Formula & Space group & Theory & Remark & Formation energy from the elements [eV per atom] & expt. \\
\hline
Zn2SbAsO7 & C2/m & LAK & doubtful: it includes the strain energy of another functional's geometry & -1.62 & - \\
Hf3Zr2N5 & I4/mmm & r²SCAN & doubtful: it includes the strain energy of another functional's geometry & -1.98 & - \\
Tl3NSe3 & R3m, #160 & SevenNet-l3i5 (machine-learned potential) & - & 0.02 & - \\
In5P2As2Sb & R3m, #160 & LDA & - & -0.15 & - \\
galena (lead sulfide) & Fm-3m, #225 & GGA-PBEsol & doubtful: it includes the strain energy of another functional's geometry & -0.56 & formation enthalpy = -100 kJ/mol (298 K) \\
Zn2PI & R3m & PET-MAD-S 1.6+D3(BJ) (machine-learned potential) & - & -0.46 & - \\
Al4PAs3 & Pmm2, #25 & PET-MAD-S 1.6 (machine-learned potential) & - & -0.64 & - \\
V2F & Fmmm, #69 & RPBE & doubtful: it includes the strain energy of another functional's geometry & -0.80 & - \\
PbSi5C5Sn & P3m1, #156 & LDA & doubtful: it includes the strain energy of another functional's geometry & -0.08 & - \\
AlB2P3 & P-6m2, #187 & MACE-MPA-0 (machine-learned potential) & doubtful: it includes the strain energy of another functional's geometry & 0.01 & - \\
CaSnTi2O6 & P4mm, #99 & GGA-PBEsol & - & -2.80 & - \\
CsLaP2O7 & P4/mmm, #123 & GGA-PBEsol & doubtful: it includes the strain energy of another functional's geometry & -2.22 & - \\
Ga2AlBN4 & Pm, #6 & SevenNet-l3i5 (machine-learned potential) & - & -0.70 & - \\
Ge2SiC3 & P3m1, #156 & MACE-MPA-0 (machine-learned potential) & doubtful: it includes the strain energy of another functional's geometry & 0.78 & - \\
NaLiAl2O4 & Pc & GGA-PBE & - & -2.62 & - \\
CaPbPt3O8 & R3m & MACE-MPA-0 (machine-learned potential) & - & -1.19 & - \\